Simulation summary

Crystal & System & Method & Remark & Gibbs energy of the fourth intermediate relative to the separated reactants (adduct, 25 °C) [kJ/mol] & Gibbs energy of the fifth transition state relative to the separated reactants (Si-O breaks, 25 °C) [kJ/mol] & Gibbs energy of the product complex relative to the separated reactants (25 °C) [kJ/mol] \\
\hline
H2PO4⁻ attack on a SiF3-OSiH3 cluster representing SiO2 with Si–O bond rupture in aqueous medium & 3 added explicit waters, c(etchant) = 1 mol/L, along the associative path & r2SCAN-D4/SMD//B3LYP-D4 & this method missed its lab check & -7.1 & 8.6 & -7.4 \\